First-principles data

According to PBE0-D3(BJ)//ωB97X-D3(BJ), gaseous Se(NCO)2 (name: bis(isocyanato)selenium) (remark: not checked against measurements) has a vertical ionization potential of 9.11 eV, an adiabatic IE of 8.67 eV, an E(neutral) − E(anion) with both at the neutral equilibrium geometry of 0.35 eV, an adiabatic EA of 2.30 eV and a vertical detachment energy (VDE) of the anion of 3.76 eV.
At the PBE0-D3(BJ)//ωB97X-D3(BJ) level, gaseous Ru(cod)(CO)3 (name: tricarbonyl(1,5-cyclooctadiene)ruthenium) (remark: not checked against measurements) shows a vertical ionization potential of 7.55 eV, an adiabatic IE of 6.71 eV, an electron affinity (adiabatic, anion rearranged) of 0.52 eV and a vertical detachment energy of the isomerized anion of 1.64 eV.